Computed values

Si3Ge (P-4m2) doped with arsenic to 1.9×10²⁰ cm⁻³ (1.56% of the germanium sites), ordered-alloy model without spin-orbit coupling, periodic arrangement of neutral dopant atoms, undoped bulk r2SCAN cell dimensions; r2SCAN meta-GGA (remark: the same calculation in HSE06 missed its lab check; the sampled k-points may miss some valleys); optical effective mass for the same electron doping modelled by a uniform neutralising background instead of dopants: 0.451 mₑ; bare plasma frequency ωp of the dopant-free host with equally many electrons in jellium: 0.759 eV
2H-WSe2 (P63/mmc) with Nb on 4.17% of the W sites (6.7×10²⁰ cm⁻³), bulk layered crystal, periodic array of neutral dopants, at the undoped r2SCAN+rVV10 lattice, no spin-orbit coupling; TASK on r2SCAN+rVV10 geometries (remark: the same calculation in HSE06 missed its lab check); conductivity effective mass of the undoped host with the same number of holes in the rigid-band model: 0.816 mₑ; unscreened ħω_p (undoped host, rigid bands, same hole concentration): 1.07 eV
Si (Fd-3m) with As on 3.12% of the Si sites (1.5×10²¹ cm⁻³), periodic array of neutral dopants, at the undoped r2SCAN lattice, no spin-orbit coupling; TASK on r2SCAN geometries (remark: the same calculation in HSE06 missed its lab check); optical effective mass for the same electron doping modeled by a rigid Fermi-level shift in the undoped host: 0.360 mₑ; bare plasma energy for the same number of electrons in the rigid bands of the undoped host: 2.44 eV
Ta-doped 2H-MoSe2 (P63/mmc, 12.5% of Mo sites substituted, 2.0×10²¹ cm⁻³), ordered uncharged dopants in a bulk layered crystal, r2SCAN+rVV10-optimized lattice of the undoped material, spin-orbit effects ignored; TASK on r2SCAN+rVV10 geometries (remark: the same calculation in HSE06 missed its lab check); conductivity effective mass of the undoped host with the same number of holes in the rigid-band model: 1.01 mₑ; unscreened ħω_p (undoped host, rigid bands, same hole concentration): 1.66 eV
Ta-doped 2H-MoSe2 (P63/mmc) with 3.12% of Mo sites substituted (5.0×10²⁰ cm⁻³), ordered uncharged dopants in a bulk layered crystal, r2SCAN+rVV10-optimized lattice of the undoped material, spin-orbit effects ignored; LAK on r2SCAN+rVV10 geometries (remark: the same calculation in HSE06 missed its lab check; the sampled k-points may miss some valleys); m*_opt (undoped host + jellium, same hole concentration): 0.988 mₑ; unscreened plasma energy of the pristine host with as many holes and a uniform compensating background charge: 0.839 eV
3C-SiC (F-43m) with P on 6.25% of the Si sites (3.0×10²¹ cm⁻³), periodic array of neutral dopants, at the undoped r2SCAN lattice, no spin-orbit coupling; TASK on r2SCAN geometries (remark: the same calculation in HSE06 missed its lab check); optical effective mass for the same electron doping modeled by a rigid Fermi-level shift in the undoped host: 0.385 mₑ; bare plasma energy for the same number of electrons in the rigid bands of the undoped host: 3.29 eV
SiGe (F-43m) with B on 6.25% of the Si sites (1.5×10²¹ cm⁻³), ordered alloy, periodic array of neutral dopants, at the undoped r2SCAN lattice, no spin-orbit coupling; LAK on r2SCAN geometries (remark: the same calculation in HSE06 missed its lab check); conductivity effective mass of the undoped host with the same number of holes in the rigid-band model: 0.363 mₑ; unscreened ħω_p (undoped host, rigid bands, same hole concentration): 2.36 eV
V-doped 2H-MoSe2 (P63/mmc, 12.5% of Mo sites substituted, 2.0×10²¹ cm⁻³), ordered uncharged dopants in a bulk layered crystal, r2SCAN+rVV10-optimized lattice of the undoped material, spin-orbit effects ignored; r2SCAN on r2SCAN+rVV10 geometries (remark: the same calculation in HSE06 missed its lab check; the sampled k-points may miss some valleys); m*_opt (undoped host + jellium, same hole concentration): 1.07 mₑ; unscreened plasma energy of the pristine host with as many holes and a uniform compensating background charge: 1.61 eV
V-doped 2H-MoSe2 (P63/mmc) with 3.12% of Mo sites substituted (5.0×10²⁰ cm⁻³), ordered uncharged dopants in a bulk layered crystal, r2SCAN+rVV10-optimized lattice of the undoped material, spin-orbit effects ignored; r2SCAN on r2SCAN+rVV10 geometries (remark: the same calculation in HSE06 missed its lab check); conductivity effective mass of the undoped host with the same number of holes in the rigid-band model: 0.997 mₑ; unscreened ħω_p (undoped host, rigid bands, same hole concentration): 0.835 eV
2H-WS2 (P63/mmc) with P on 1% of the S sites (3.7×10²⁰ cm⁻³), bulk layered crystal, periodic array of neutral dopants, at the undoped r2SCAN+rVV10 lattice, no spin-orbit coupling; r2SCAN on r2SCAN+rVV10 geometries (remark: the same calculation in HSE06 missed its lab check); conductivity effective mass of the undoped host with the same number of holes in the rigid-band model: 0.712 mₑ; unscreened ħω_p (undoped host, rigid bands, same hole concentration): 0.844 eV
Ga-doped SiGe (F-43m, 3.7×10²⁰ cm⁻³, 1.56% of Ge sites substituted), ordered-alloy model without spin-orbit coupling, periodic arrangement of neutral dopant atoms, undoped bulk r2SCAN cell dimensions; r2SCAN meta-GGA (remark: the same calculation in HSE06 missed its lab check); conductivity effective mass of the undoped host with the same number of holes in the rigid-band model: 0.298 mₑ; unscreened ħω_p (undoped host, rigid bands, same hole concentration): 1.30 eV
SiGe (F-43m) with P on 6.25% of the Si sites (1.5×10²¹ cm⁻³), ordered alloy, periodic array of neutral dopants, at the undoped r2SCAN lattice, no spin-orbit coupling; TASK on r2SCAN geometries (remark: the same calculation in HSE06 missed its lab check); optical effective mass for the same electron doping modeled by a rigid Fermi-level shift in the undoped host: 0.383 mₑ; bare plasma energy for the same number of electrons in the rigid bands of the undoped host: 2.30 eV
As-doped 2H-WS2 (P63/mmc) with 2.08% of S sites substituted (7.7×10²⁰ cm⁻³), ordered uncharged dopants in a bulk layered crystal, r2SCAN+rVV10-optimized lattice of the undoped material, spin-orbit effects ignored; r2SCAN on r2SCAN+rVV10 geometries (remark: the same calculation in HSE06 missed its lab check); conductivity effective mass of the undoped host with the same number of holes in the rigid-band model: 0.791 mₑ; unscreened ħω_p (undoped host, rigid bands, same hole concentration): 1.16 eV
3C-SiC (F-43m) with As on 1.56% of the C sites (7.6×10²⁰ cm⁻³), periodic array of neutral dopants, at the undoped r2SCAN lattice, no spin-orbit coupling; r2SCAN meta-GGA (remark: the same calculation in HSE06 missed its lab check); optical effective mass for the same electron doping modeled by a rigid Fermi-level shift in the undoped host: 0.343 mₑ; bare plasma energy for the same number of electrons in the rigid bands of the undoped host: 1.74 eV
SiGe (F-43m) with P on 3.12% of the Si sites (7.3×10²⁰ cm⁻³), ordered alloy, periodic array of neutral dopants, at the undoped r2SCAN lattice, no spin-orbit coupling; HSE06 on r2SCAN geometries (remark: this method missed its lab check); optical effective mass for the same electron doping modeled by a rigid Fermi-level shift in the undoped host: 0.361 mₑ; bare plasma energy for the same number of electrons in the rigid bands of the undoped host: 1.67 eV
2H-WS2 (P63/mmc) with Br on 1.56% of the S sites (5.7×10²⁰ cm⁻³), bulk layered crystal, periodic array of neutral dopants, at the undoped r2SCAN+rVV10 lattice, no spin-orbit coupling; r2SCAN on r2SCAN+rVV10 geometries (remark: the same calculation in HSE06 missed its lab check); optical effective mass for the same electron doping modeled by a rigid Fermi-level shift in the undoped host: 0.603 mₑ; bare plasma energy for the same number of electrons in the rigid bands of the undoped host: 1.15 eV
SiGe (F-43m) with Sb on 3.7% of the Ge sites (8.7×10²⁰ cm⁻³), ordered alloy, periodic array of neutral dopants, at the undoped r2SCAN lattice, no spin-orbit coupling; TASK on r2SCAN geometries (remark: the same calculation in HSE06 missed its lab check); optical effective mass for the same electron doping modeled by a rigid Fermi-level shift in the undoped host: 0.362 mₑ; bare plasma energy for the same number of electrons in the rigid bands of the undoped host: 1.82 eV
Si3Ge (P-4m2) with Sb on 4.17% of the Si sites (1.5×10²¹ cm⁻³), ordered alloy, periodic array of neutral dopants, site beside 2 Si and 2 Ge, at the undoped r2SCAN lattice, site symmetry mm2, no spin-orbit coupling; HSE06 on r2SCAN geometries (remark: this method missed its lab check; another form is close in energy, and other methods may prefer it); optical effective mass for the same electron doping modeled by a rigid Fermi-level shift in the undoped host: 0.446 mₑ; bare plasma energy for the same number of electrons in the rigid bands of the undoped host: 2.16 eV
As-doped 2H-WSe2 (P63/mmc) with 2.08% of Se sites substituted (6.7×10²⁰ cm⁻³), ordered uncharged dopants in a bulk layered crystal, r2SCAN+rVV10-optimized lattice of the undoped material, spin-orbit effects ignored; TASK on r2SCAN+rVV10 geometries (remark: the same calculation in HSE06 missed its lab check; the sampled k-points may miss some valleys); m*_opt (undoped host + jellium, same hole concentration): 0.817 mₑ; unscreened plasma energy of the pristine host with as many holes and a uniform compensating background charge: 1.06 eV
Si3Ge (P-4m2) doped with 1.9×10²⁰ cm⁻³ phosphorus (1.56% of the Ge sites), ordered-alloy model without spin-orbit coupling, periodic arrangement of neutral dopant atoms, undoped bulk r2SCAN cell dimensions; LAK on r2SCAN geometries (remark: the same calculation in HSE06 missed its lab check); optical effective mass for the same electron doping modeled by a rigid Fermi-level shift in the undoped host: 0.443 mₑ; bare plasma energy for the same number of electrons in the rigid bands of the undoped host: 0.766 eV
3C-SiC crystal (F-43m) with 1.8×10²¹ arsenic atoms per cubic centimeter incorporated on 3.7% of its silicon sites, periodically repeated neutral dopants, lattice constants fixed at the undoped r2SCAN values, no SOC; LAK on r2SCAN geometries (remark: the same calculation in HSE06 missed its lab check); optical effective mass for the same electron doping modeled by a rigid Fermi-level shift in the undoped host: 0.388 mₑ; bare plasma energy for the same number of electrons in the rigid bands of the undoped host: 2.52 eV
2H-WSe2 (P63/mmc) with Ta on 4.17% of the W sites (6.7×10²⁰ cm⁻³), bulk layered crystal, periodic array of neutral dopants, at the undoped r2SCAN+rVV10 lattice, no spin-orbit coupling; HSE06 on r2SCAN+rVV10 geometries (remark: this method missed its lab check); conductivity effective mass of the undoped host with the same number of holes in the rigid-band model: 0.778 mₑ; unscreened ħω_p (undoped host, rigid bands, same hole concentration): 1.09 eV
2H-MoSe2 (P63/mmc) with P on 2.08% of the Se sites (6.7×10²⁰ cm⁻³), bulk layered crystal, periodic array of neutral dopants, at the undoped r2SCAN+rVV10 lattice, no spin-orbit coupling; LAK on r2SCAN+rVV10 geometries (remark: the same calculation in HSE06 missed its lab check; the sampled k-points may miss some valleys); m*_opt (undoped host + jellium, same hole concentration): 0.993 mₑ; unscreened plasma energy of the pristine host with as many holes and a uniform compensating background charge: 0.967 eV
P-doped 2H-MoSe2 (P63/mmc) with 1.56% of Se sites substituted (5.0×10²⁰ cm⁻³), ordered uncharged dopants in a bulk layered crystal, r2SCAN+rVV10-optimized lattice of the undoped material, spin-orbit effects ignored; LAK on r2SCAN+rVV10 geometries (remark: the same calculation in HSE06 missed its lab check); conductivity effective mass of the undoped host with the same number of holes in the rigid-band model: 0.987 mₑ; unscreened ħω_p (undoped host, rigid bands, same hole concentration): 0.840 eV
nitrogen-doped 3C-SiC (F-43m) with [N_C] = 7.6×10²⁰ cm⁻³ (1.56% of that sublattice), periodically repeated neutral dopants, lattice constants fixed at the undoped r2SCAN values, no SOC; r2SCAN meta-GGA (remark: the same calculation in HSE06 missed its lab check); optical effective mass for the same electron doping modeled by a rigid Fermi-level shift in the undoped host: 0.343 mₑ; bare plasma energy for the same number of electrons in the rigid bands of the undoped host: 1.74 eV
Si3Ge (P-4m2) doped with antimony to 7.5×10²⁰ cm⁻³ (2.08% of the silicon sites), ordered alloy, periodic array of neutral dopants, site beside 2 Si and 2 Ge, at the undoped r2SCAN lattice, site symmetry mm2, no spin-orbit coupling; TASK on r2SCAN geometries (remark: the same calculation in HSE06 missed its lab check; another form is close in energy, and other methods may prefer it); optical effective mass for the same electron doping modeled by a rigid Fermi-level shift in the undoped host: 0.433 mₑ; bare plasma energy for the same number of electrons in the rigid bands of the undoped host: 1.55 eV
1.5×10²¹ cm⁻³ In-doped Si3Ge (P-4m2 host, Ge-site dopant fraction 12.5%), ordered-alloy model without spin-orbit coupling, periodic arrangement of neutral dopant atoms, undoped bulk r2SCAN cell dimensions; TASK on r2SCAN geometries (remark: the same calculation in HSE06 missed its lab check); conductivity effective mass of the undoped host with the same number of holes in the rigid-band model: 0.344 mₑ; unscreened ħω_p (undoped host, rigid bands, same hole concentration): 2.46 eV
Nb-doped 2H-MoSe2 (P63/mmc) with 3.12% of Mo sites substituted (5.0×10²⁰ cm⁻³), ordered uncharged dopants in a bulk layered crystal, r2SCAN+rVV10-optimized lattice of the undoped material, spin-orbit effects ignored; TASK on r2SCAN+rVV10 geometries (remark: the same calculation in HSE06 missed its lab check; the sampled k-points may miss some valleys); m*_opt (undoped host + jellium, same hole concentration): 0.950 mₑ; unscreened plasma energy of the pristine host with as many holes and a uniform compensating background charge: 0.856 eV
P-doped 2H-WS2 (P63/mmc) with 1.56% of S sites substituted (5.7×10²⁰ cm⁻³), ordered uncharged dopants in a bulk layered crystal, r2SCAN+rVV10-optimized lattice of the undoped material, spin-orbit effects ignored; TASK on r2SCAN+rVV10 geometries (remark: the same calculation in HSE06 missed its lab check); conductivity effective mass of the undoped host with the same number of holes in the rigid-band model: 0.740 mₑ; unscreened ħω_p (undoped host, rigid bands, same hole concentration): 1.04 eV
3C-SiC (F-43m) with Sb on 6.25% of the Si sites (3.0×10²¹ cm⁻³), periodic array of neutral dopants, at the undoped r2SCAN lattice, no spin-orbit coupling; LAK on r2SCAN geometries (remark: the same calculation in HSE06 missed its lab check); optical effective mass for the same electron doping modeled by a rigid Fermi-level shift in the undoped host: 0.419 mₑ; bare plasma energy for the same number of electrons in the rigid bands of the undoped host: 3.15 eV
SiGe (F-43m) with In on 3.12% of the Si sites (7.3×10²⁰ cm⁻³), ordered alloy, periodic array of neutral dopants, at the undoped r2SCAN lattice, no spin-orbit coupling; TASK on r2SCAN geometries (remark: the same calculation in HSE06 missed its lab check); conductivity effective mass of the undoped host with the same number of holes in the rigid-band model: 0.293 mₑ; unscreened ħω_p (undoped host, rigid bands, same hole concentration): 1.86 eV
hexagonal SiC (4H, P6₃mc) with 1.3×10²¹ Bi atoms/cm³ occupying 2.78% of the C positions, neutral impurity under periodic boundary conditions, hexagonal-layer site surrounded by 4 Si, site-symmetry group 3m, cell held at the undoped r2SCAN lattice, without spin-orbit coupling; r2SCAN meta-GGA (remark: the same calculation in HSE06 missed its lab check; another form is close in energy, and other methods may prefer it); optical effective mass for the same electron doping modeled by a rigid Fermi-level shift in the undoped host: 0.443 mₑ; bare plasma energy for the same number of electrons in the rigid bands of the undoped host: 2.04 eV